DFT results

| Compound | Case | Theory | Remark | Coadsorption energy E_co-ads of both molecules before they react, negative if bound [eV] | Overall reaction energy, from separated reactants to separated products [eV] | Energy of the separated products relative to the separated reactants, at the best site found [eV] | Reaction energy to the adsorbed product state, referenced to the separated reactants, before desorption [eV] | ΔE_des for release of both gas-phase products [eV] |
|---|---|---|---|---|---|---|---|---|
| α-cristobalite SiO2(101) with 4.9 single silanols per nm² | reaction O-VO(OiPr)2* + H2O + H2O → O-VO(OH)(OiPr)* + iPrOH + H2O (co-reactant's ligand exchange; following O-H* + VO(OiPr)3 → O-VO(OiPr)2* + iPrOH; the grafted V is bonded to one O of the surface), 1.63 nm² cell | r2SCAN+rVV10 | not checked against measurements | -1.38 | 0.41 | 0.29 | -0.90 | 1.31 |